Calculated properties

Within ωB97X-D3(BJ), the gas-phase reaction of (η5-C5H5)In with HCl to form InCl and C5H6 is found to have a R_In–C (reacting bond in reactant 1) of 2.59 Å, a Mayer bond index for the In-C bond that reacts in the first reactant of 1.35, a q(In) (Hirshfeld, reactant 1) of 0.23 e, a d(H–Cl) of the reacting bond in the second reactant of 1.28 Å and a Mayer bond index for the H-Cl bond that reacts in the second reactant of 0.99.